Simulation summary

## cesium lithium plutonium telluride CsLiPuTe3 in #63
r2SCAN+rVV10 results
electron density of states mass: 7.2 m_e
effective density of conduction states at 300 K: 4.9e+20 per cm³
distance to the next conduction band of its spin: 0.00 eV
hole mass: 2.0 m_e
hole density of states mass: 3.0 m_e
effective density of valence states at 300 K: 1.3e+20 per cm³

## Y(CO3)F in #189
r²SCAN results
electron density of states mass: 4.1 m_e
effective density of conduction states at 300 K: 2e+20 per cm³
distance to the next conduction band: 0.07 eV
hole mass: 2.5 m_e
hole density of states mass: 9.0 m_e
effective density of valence states at 300 K: 6.8e+20 per cm³